zinc-blende BP (F-43m), interstitial Ta, charge +1
functional: hybrid DFT (HSE06)
remark: from a small supercell, whose images affect the defect strongly
smallest eigenvalue of the on-site force-constant matrix of Ta: 33.9 eV/Å²
on-site force constant of Ta along the intermediate principal axis: 33.9 eV/Å²
largest eigenvalue of the on-site force-constant matrix of Ta: 50.9 eV/Å²

cubic aluminium arsenide, Ta_Al, charge +2
functional: DFT (r2SCAN)
Ta self-force constant (same in all directions): 17.6 eV/Å²

4H-carborundum (P6₃mc), Taᵢ, 4H polytype, charge +3
functional: DFT (r2SCAN)
smallest eigenvalue of the on-site force-constant matrix of Ta: 34.2 eV/Å²
on-site force constant of Ta along the intermediate principal axis: 38.1 eV/Å²
largest eigenvalue of the on-site force-constant matrix of Ta: 42.6 eV/Å²